compound & space group & case & method & remark & highest phonon wavenumber at q = 0 (without LO–TO splitting) [cm-1] \\
\hline
YGaAl3N5 & Imm2 & - & PET-OMat-S (machine-learned potential) & without LO-TO splitting & 765 \\
MgAuP & P4/nmm & - & DFT (PBEsol) & without LO-TO splitting & 338 \\
CaF2-type nickel disilicide & - & -0.75% biaxial strain in the (110) plane & GFN1-xTB (tight binding) & without LO-TO splitting & 201 \\
SrMg2P2O8 & P-3 & - & DFT (PBEsol) & without LO-TO splitting & 1161 \\
Pt3Cu & I4/mmm & - & HSE03 & without LO-TO splitting & 203 \\
HfZrV2Ge2 & I4mm & - & DFT (PBEsol) & without LO-TO splitting & 293 \\
V3Cu2 & I4/mmm & at 3 GPa & DFT (PBEsol) & without LO-TO splitting & 325 \\
Sn2Cd2ZnTe5 & R3m & - & r2SCAN meta-GGA & without LO-TO splitting & 162 \\
Sr2CoO3 & Immm & - & HSE06 hybrid DFT & without LO-TO splitting & 557 \\
Zr3MoW2Si3 & Amm2 & - & DFT (PBEsol) & without LO-TO splitting & 421 \\
In2GaAl3Sb6 & C222 & - & PET-MAD-S 1.6 (machine-learned potential) & without LO-TO splitting & 311 \\
CuHg2ScTe4 & Cm & - & r2SCAN meta-GGA & without LO-TO splitting & 245 \\
Ba2TaSnO6 & P4/mmm & +0.75% uniaxial strain along [110] & MACE-MPA-0 (machine-learned potential) & without LO-TO splitting & 560 \\
Sm2ZnGa & P4/mmm & - & DFT (PBEsol) & without LO-TO splitting & 134 \\
Mg2Y3In & P-3m1 & - & DFT (PBEsol) & without LO-TO splitting & 231 \\
PbBi2SnO6 & R3 & - & DFT-LDA & without LO-TO splitting & 550 \\
HfVF6 & Fm-3m & - & HSE06 hybrid DFT & without LO-TO splitting & 661 \\
CdZn3Se2Te2 & Cm & +2.4% biaxial strain in the (001) plane & HSE06 hybrid DFT & without LO-TO splitting & 195 \\
HfRu4Pt & F-43m & on the lattice of HfCo4Pt & SevenNet-l3i5 (machine-learned potential) & without LO-TO splitting & 354 \\
FrCsPb2F6 & Fm-3m & -0.8% biaxial strain in the (111) plane & PET-MAD-S 1.6 (machine-learned potential) & without LO-TO splitting & 457 \\
orthorhombic zinc silicon nitride & Pna21 & +0.5% biaxial strain in the (001) plane & DFT (PBEsol) & without LO-TO splitting & 916 \\
In2IClBr4 & P1 & - & PET-OMat-S+D3(BJ) (machine-learned potential) & without LO-TO splitting & 232 \\
Cd2Mg2SeTe3 & P3m1 & +1.5% shear strain between [1-100] and [11-20] & DFT (PBEsol) & without LO-TO splitting & 269 \\
SrNiF6 & R-3m & at 4 GPa & DFT (PBEsol) & without LO-TO splitting & 639 \\